- H interstitial in amorphous In-Ga-Sn-Zn-O with atomic ratio In:Ga:Sn:Zn = 2:1:1:2, 145-atom sample no. 5: r2SCAN + transition-state theory (remark: a learned potential made the glass; the activation energy is too high, to judge by measurements on In-Ga-Zn oxides) log D (base 10, D in cm²/s) for the +1 charge state at 100 °C -16.8, log D (base 10, D in cm²/s) for the +1 charge state at 200 °C -13.6, log D (base 10, D in cm²/s) for the +1 charge state at 300 °C -11.5, log D (base 10, D in cm²/s) for the +1 charge state at 400 °C -10.1
- H interstitial defect in amorphous InGaZnO4, cooling rate = 270 K/ps, 168-atom sample no. 7: HSE06 (relaxed in HSE06) + transition-state theory with r2SCAN prefactors (remark: a learned potential made the glass; the activation energy is too high, to judge by measurements) log D (base 10, D in cm²/s) for the +1 charge state at 100 °C -17.0, log D (base 10, D in cm²/s) for the +1 charge state at 200 °C -13.6, log D (base 10, D in cm²/s) for the +1 charge state at 300 °C -11.4, log D (base 10, D in cm²/s) for the +1 charge state at 400 °C -9.8
- interstitial hydrogen in amorphous indium tin oxide (In:Sn = 9:1), 153-atom sample no. 3: HSE06 (relaxed in HSE06) + transition-state theory with r2SCAN prefactors (remark: a learned potential made the glass; the activation energy is too high, to judge by measurements on In-Ga-Zn oxides) log D (base 10, D in cm²/s) for the +1 charge state at 100 °C -17.5, log D (base 10, D in cm²/s) for the +1 charge state at 200 °C -13.9, log D (base 10, D in cm²/s) for the +1 charge state at 300 °C -11.6, log D (base 10, D in cm²/s) for the +1 charge state at 400 °C -10.0
- hydrogen interstitial defect in amorphous In-W-Zn oxide of metal composition In:W:Zn = 3:1:2, 155-atom sample no. 5: DD-PBE0 + transition-state theory with r2SCAN prefactors (remark: a learned potential made the glass; the activation energy is too high, to judge by measurements on In-Ga-Zn oxides) log D (base 10, D in cm²/s) for the +1 charge state at 100 °C -17.6, log D (base 10, D in cm²/s) for the +1 charge state at 200 °C -14.3, log D (base 10, D in cm²/s) for the +1 charge state at 300 °C -12.2, log D (base 10, D in cm²/s) for the +1 charge state at 400 °C -10.7
- an O vacancy in amorphous In-Zn oxide (In:Zn = 1:3), mean over samples: HISS + transition-state theory with r2SCAN prefactors (remark: a learned potential made the glass; not checked against measurements) log D (base 10, D in cm²/s) for the +2 charge state at 100 °C -22.1, log D (base 10, D in cm²/s) for the +2 charge state at 200 °C -17.6, log D (base 10, D in cm²/s) for the +2 charge state at 300 °C -14.7, log D (base 10, D in cm²/s) for the +2 charge state at 400 °C -12.7
- interstitial H in amorphous In-Ga-Zn oxide (In:Ga:Zn = 2:1:3), 162-atom sample no. 7: r2SCAN + transition-state theory (remark: a learned potential made the glass; the activation energy is too high, to judge by measurements) log D (base 10, D in cm²/s) for the +1 charge state at 100 °C -17.0, log D (base 10, D in cm²/s) for the +1 charge state at 200 °C -13.8, log D (base 10, D in cm²/s) for the +1 charge state at 300 °C -11.7
- hydrogen interstitial defect in amorphous In-Ga-Zn oxide of metal composition In:Ga:Zn = 1:2:1, 171-atom sample no. 8: HSE06 (relaxed in HSE06) + transition-state theory with r2SCAN prefactors (remark: a learned potential made the glass; the activation energy is too high, to judge by measurements) log₁₀(D / cm² s⁻¹) at 100 °C for EF = E_CBM, including trapping at q = -1 -20.7, log₁₀(D / cm² s⁻¹) at 200 °C for EF = E_CBM, including trapping at q = -1 -16.5, log₁₀(D / cm² s⁻¹) at 300 °C for EF = E_CBM, including trapping at q = -1 -13.9, log₁₀(D / cm² s⁻¹) at 400 °C for EF = E_CBM, including trapping at q = -1 -12.0